{"compound": "monoclinic scandium dioxide", "space_group": "C2/m", "system": "ε_[100] = -1.5%, uniaxial", "method": "BLYP", "atomic volume [Å^3/atom]": 11.1}
{"compound": "TaNb4", "space_group": "I4/mmm", "method": "PBEsol", "atomic volume [Å^3/atom]": 17.5}
{"compound": "trigonal Al4In2N5P", "space_group": "P3m1", "method": "PET-OMat-S (machine-learned potential)", "atomic volume [Å^3/atom]": 13.8}
{"compound": "ZrPt2S5Se", "space_group": "Cm", "method": "SCAN+rVV10", "atomic volume [Å^3/atom]": 21.5}
{"compound": "orthorhombic Cu2BaGeSe4", "space_group": "I222", "system": "(001) biaxial strain, ε = -1.5%", "method": "PBE0", "atomic volume [Å^3/atom]": 25.9}
{"compound": "monoclinic ordered Pt3Si0.5Ge1.5", "space_group": "C2/m", "method": "PBEsol", "atomic volume [Å^3/atom]": 15.6}
{"compound": "CaAgIn5", "space_group": "P4/mmm", "method": "optPBE-vdW", "atomic volume [Å^3/atom]": 26.5}
{"compound": "CdMg2O3", "space_group": "P3m1", "method": "r²SCAN+rVV10", "atomic volume [Å^3/atom]": 13.1}